Calculated properties

r²SCAN+rVV10 predicts that the etch step (*Si)2(*SiF)SiF + NH3(g) → (*Si)2(*SiF)Si(NH2) + HF(g) (NH3 replacing F) on (2×1)-reconstructed Si(100) surface with each dimer atom capped by a single F (computational cell spanning 1.18 nm² in the surface plane) has a Δμ per cell along the outward normal (final minus initial surface, any gaseous product removed) of 0.37 e Å.
ωB97M-V//r²SCAN+rVV10 gives an inhibitor layer of (3-aminopropyl)triethoxysilane (bound by APTES + H* → SiC7H18NO2* + C2H6O) on methylated amorphous SiO2 (a model of SiOCH), with 2.8 Si-CH3 and 1.4 OH per nm² (1.45 nm² cell) (remark: r2SCAN+rVV10 missed its lab check on layers' densities and losses; another form might fill its gaps; one patch of a glass that a learned potential made; the slab may have a lower form; this layer may not form) a reaction energy per added molecule from 0 to 0.7 per nm² of -1.01 eV and a reaction energy per added molecule from 0.7 to 1.4 per nm² of 0.34 eV.
PBE0-D3(BJ)/SMD//B3LYP-D4 predicts that the aqueous cleavage of the Sb-O bond of Sb(OH)2-OSb(OH)2 (a cluster model of the native oxide of a III-V compound of Sb) by HF (explicit solvation by 3 further H2O, 1 mol dm⁻³ etchant, by an associative mechanism) (remark: this method missed its lab check; no saddle was found, so a constrained structure stands in for it) has a Gibbs free energy of TS3 (Sb-O bond cleavage) relative to the separated reactants at 25 °C of 5.6 kJ mol⁻¹.
r²SCAN-D4/SMD//B3LYP-D4 predicts that hydrolysis of the Zr–O bond in the ZrO2 cluster model Zr(OH)3-OZr(OH)3 by H2O in aqueous solution (hydrolysis pathway, in pure water, 3 extra water molecules treated explicitly) (remark: this method missed its lab check; the change with temperature is unreliable; the metal has fewer neighbors than in many solids, so may react far more easily than its film; the metal may hold too few waters; ωB97M-V's barriers on metals are below measured ones; forms with a further bridge, which can be much lower, were left out) has a log10(k_Eyring/s⁻¹) per bond at 80 °C in pure water of 6.0 and a log10(k_Eyring/s⁻¹) per bond at 160 °C in pure water of 7.1.
transition-state theory on r²SCAN+rVV10 gives the reaction Hf(NMe2)4 → C8H23HfN4* + H* (by C-H scission; Hf(NMe2)4 = tetrakis(dimethylamido)hafnium) at a full inhibitor layer of trimethoxy(propyl)silane (bound by Si(nPr)(OMe)3 → SiC6H15O3* + ½ H2; 1.9 per nm²), less one molecule per cell, on Ru(0001) (clean surface) (cell footprint 1.57 nm², gas pressure set to 10 Pa) (remark: not checked against measurements; an unconfirmed saddle; with estimated vibrations) an Arrhenius activation energy of the reaction from the adsorbed state at 250 °C of 0.27 eV, a log10(ν / s⁻¹) of the reaction out of the adsorbed state at 250 °C of 13.1, a log10 of the forward rate constant from the adsorbed state (s⁻¹) at 250 °C of 10.5, a log10(k_−1/s⁻¹) for the reverse step at 250 °C of 5.4 and a log10 of the reactive sticking coefficient at 250 °C of 0.0.
r²SCAN+rVV10 predicts that the reaction Si (adatom) + Ga (top layer) → Si (top layer) + Ga (adatom) (an adatom's exchange into the top layer) on clean GaP (110) (cell cross-section 1.25 nm² parallel to the surface) (remark: not checked against measurements) has a reaction energy of -0.80 eV.
LAK on r²SCAN geometries predicts that a Zn atom (neighbours O at 1.91, 1.94, 2.00 and 2.13 Å; nearest metal Zn at 2.77 Å; 5.2 Å from the defect) at an O vacancy (charge +1; the missing O was bonded to 1 Ga and 3 Zn; nearest metals Ga at 1.9 Å, Zn at 2.5 Å, Zn at 2.6 Å, Zn at 2.7 Å and Ga at 3.6 Å) in amorphous Ga-Zn-O with Ga:Zn = 1:1 (remark: a learned potential made the glass; this form is never the stable one in HSE06) has an integrated s spin density within the atom's PAW sphere of 0.002 electrons, a p-orbital spin population in the atom's PAW sphere of 0.002 electrons and a nd↑ − nd↓ in the atom's PAW sphere of 0.002 electrons.
HISS predicts that interstitial O near the interface of HfO2/SiO2 on Si(001) (1.1 Å into the amorphous SiO2 from interface 1, the upper (001) face of Si against SiO2, bonded to 2 Si at charge 0, bonded to 2 Si at charge -2, Fermi level at the VBM of Si, against O2 molecules) (remark: one site in one model; not converged with the cell's size; its depth differs with its charge; not checked against measurements) has a formation energy of the -1 charge state of 1.94 eV.
HSE06-D3(BJ)//r²SCAN+rVV10 gives the reaction SiH2Cl2(g) → SiHCl2* + H* (dissociative adsorption) at the two atoms of one dimer (bare Ge and bare Ge) on otherwise H-terminated Ge(001)-(2×1) (cell cross-section 2.56 nm² parallel to the surface) (remark: r2SCAN+rVV10 missed its lab check on barriers) an Ea from the adsorbed state of 0.55 eV, a TS energy vs. separated reactants of -0.03 eV, a reverse activation barrier Ea(rev) of 1.92 eV and an overall energy barrier (largest rise from any state to a later one) of 0.55 eV.
scalar-relativistic LDA predicts that the O–Ta pair (neutral atoms, isolated) (lowest-energy electronic solution found, classical scattering integral over the repulsive part of the pair potential, energy as ECM) (remark: not checked against measurements) has a momentum-transfer cross section at 100 eV of 2.66 Å², a momentum-transfer cross section at 300 eV of 1.70 Å², a momentum-transfer cross section at 1000 eV of 0.904 Å² and a momentum-transfer cross section at 3000 eV of 0.441 Å².
CCSD(T)//PBE0-D3(BJ) predicts that the gas-phase reaction AlH2(OMe) → AlH3 + HCHO (remark: not checked against measurements) has a ΔrH(298 K) of 221.8 kJ mol⁻¹.
LAK predicts that filled skutterudite LaOs4As12 (DFT-r2SCAN optimised crystal structure) has a ⟨vF⟩ of 2.75 ×10⁵ m/s.
PBEsol on rescaled r²SCAN geometries predicts that a free-standing 0.75 nm thick (100) film of RuAl (space group Pm-3m) (5 atomic layers, both faces Al-terminated, with 5.6 N atoms/nm² adsorbed in an ordered layer on the top face) (remark: this method missed its lab check on elements' work functions) has a mean work function φ (upper and lower surfaces) of 3.86 eV.
DD-PBE0 on HSE06 geometries predicts that interstitial Ni in monoclinic HfO2 (space group P21/c) (charge +1, spin 1/2, about Ci symmetry, nucleus: Ni with 4 O at 1.98 to 1.99 Å and 2 Hf at 2.47 to 2.48 Å, part of the defect and with the most spin) (remark: not checked against measurements) has a nickel-61 quadrupolar coupling constant CQ of -16.8 MHz.
r²SCAN+rVV10//rev-vdW-DF2 gives the step Ti(CH3CH(CH3)O)* → Ti* + CH3CH(CH3)O* on the N/Ti-terminated TiN(100) surface (remark: this method puts whole depositions too far uphill) an energy change of the surface reaction, each species adsorbed on its own of 1.44 eV.
transition-state theory on r²SCAN+rVV10 predicts that the reaction N-H* + Ru(EtCp)2 → N-Ru(EtCp)* + EtCpH (Ru(EtCp)2 = bis(ethylcyclopentadienyl)ruthenium) at a full inhibitor layer of pivalic acid (bound by tBuCOOH + NH2* → C5H9O2* + NH3; 3.4 per nm²) on amorphous Si3N4 surface with 4.3 NH2 nm⁻² and 4.3 NH nm⁻² (cell footprint 1.16 nm², gas pressure set to 10 Pa) (remark: not checked against measurements; a structure isn't fully relaxed; from a constrained structure, not a true saddle; its edge-sharing tetrahedra may be unusually reactive; one patch of a glass that a learned potential made; the final products' energy is unknown; the slab has a lower form; with estimated vibrations) has a base-10 logarithm of the per-site net rate in s⁻¹ at 150 °C, assuming no competing reactions of -110.6, a base-10 logarithm of the per-site net rate in s⁻¹ at 250 °C, assuming no competing reactions of -89.8 and a base-10 logarithm of the per-site net rate in s⁻¹ at 350 °C, assuming no competing reactions of -75.6.